DFT results

The band of the Si-O stretch of OH bonded to Si (mixed with the bend of OH bonded to Si; motion of the slab's own bonds; 5 modes per cell) at the reacting site before the step O-H* + SiH3(NiPr2) → O-SiH3* + HNiPr2 on OH-terminated α-cristobalite SiO₂(101) with 4.9 single Si-OH groups per nm² (1.6 nm² cell) was studied in r²SCAN+rVV10 (remark: not checked against measurements), where its surface-normal component of the infrared intensity per cell equals 370 km/mol.